Simulation summary

ordered Nb$_{0.25}$Ta$_{0.75}$Si (space group Pmm2, no. 25) / DFT (PBE) / density 9.669 g/cm³ / mean distance to the nearest neighbour 2.668 Å / lattice constant a 3.257 Å / lattice constant b 8.006 Å / lattice constant c 4.927 Å / mean distance from the Nb site to its 10 nearest neighbours 2.783 Å
PbSnO$_2$, two-dimensional crystal / DFT (PBEsol) (remark: doubtful) / ionization potential 5.76 eV